Simulation summary

r²SCAN run on S diffusion along the (10-12)[1-210] symmetric tilt grain boundary in hcp Ru (remark: this method missed its lab check) finished: migration energy of the S–vacancy pair on Ru sites along [1-210] = 1.88 eV, migration energy of the S–vacancy pair on Ru sites along [10-1-1] = 2.52 eV, Em(S_i) along [1-210], interstitial or interstitialcy = 1.02 eV, Em(S_i) along [10-1-1], interstitial or interstitialcy = 3.39 eV